DFT results

SevenNet-0 (machine-learned potential) run on orthorhombic Ir5Ni3 (space group No. 65) finished: average volume per atom = 13.3 A^3/atom
r2SCAN meta-GGA run on Ti5Ru6 (space group Immm), -1% biaxial strain in the (100) plane finished: cell parameter a = 4.326 angstrom, unit cell dimension b = 6.013 angstrom, c-axis lattice parameter = 12.63 angstrom, density ρ = 8.553 g/cm³, mean nearest-neighbour distance = 2.567 angstrom, shortest Ru–neighbor distance in the first coordination shell = 2.535 angstrom
HISS run on A15 triniobium aluminide (space group No. 223), -1.5% uniaxial strain along [001], other dimensions held (remark: doubtful: the cell isn't fully relaxed) finished: electronic DOS in a window of about ±0.2 eV centered on the Fermi energy = 0.782 states/eV per atom, E_strain = -1.148 meV/atom, applied uniaxial stress (σ > 0 for tension) = -1.444 GPa
HSE06 hybrid DFT run on monoclinic InGa3Al4As8 (space group No. 5), at 3 GPa finished: calculated E_g = 1.78 eV
r2SCAN meta-GGA run on monoclinic KRb2Ag3O6 (space group No. 12) finished: ΔH_f = -0.79 eV/atom
HSE06 hybrid DFT run on Be2Cd3SSe4 (space group I-4m2), +3% biaxial strain in the (001) plane finished: average volume per atom = 23.6 A^3/atom
HSE06 hybrid DFT run on orthorhombic Mn3Ir4Ga (space group No. 47) finished: electronic DOS in a window of about ±0.2 eV centered on the Fermi energy = 0.440 states/eV per atom, spin polarization around the Fermi energy = 37.80 %, maximum site-projected spin moment = 3.938 μB
MACE-MPA-0+D3(BJ) (machine-learned potential) run on Ga2Al3P5 (space group Cm), +0.75% uniaxial strain along [100] finished: average volume per atom = 20.3 A^3/atom
r2SCAN meta-GGA run on orthorhombic iridium diboride (space group No. 59), at 10 GPa finished: cell parameter a = 3.102 angstrom, unit cell dimension b = 4.492 angstrom, c-axis lattice parameter = 3.992 angstrom, density ρ = 12.77 g/cm³, mean nearest-neighbour distance = 1.907 angstrom, shortest Ir–neighbor distance in the first coordination shell = 2.139 angstrom
DFT-LDA run on monoclinic ScC2 (space group No. 12) finished: electronic DOS in a window of about ±0.2 eV centered on the Fermi energy = 0.108 states/eV per atom
r2SCAN meta-GGA run on monoclinic InAuAs2 (space group No. 12), +0.8% biaxial strain in the (001) plane finished: cell parameter a = 11.67 angstrom, unit cell dimension b = 3.715 angstrom, c-axis lattice parameter = 4.364 angstrom, density ρ = 8.497 g/cm³, mean nearest-neighbour distance = 2.598 angstrom, shortest As–neighbor distance in the first coordination shell = 2.489 angstrom
PET-OMAD-S (machine-learned potential) run on tetragonal RuCu5 (space group No. 123) finished: min. optical phonon freq. at Γ (imag. as negative) = 80.34 1/cm